Task: estimate the r²SCAN result for substitutional Bi on the P site at the In-core 90° Shockley partial in indium monophosphide (space group F4̄3m) (Burgers vector 1/6⟨112⟩, line along ⟨110⟩, glide plane (111), core structure: glide set, with the double-period reconstruction, one defect per 16.7 Å of line).
Answer: nearest-neighbor distance of Bi at the dislocation core, charge state +2 2.86 angstrom, Löwdin atomic charge of Bi at the dislocation core (defect charge state +2) -0.03 e, distance r from the core center, most stable site, charge state +2 0.3 angstrom and Voronoi excess volume, before segregation, of its most favourable core site at charge +2 0.6 %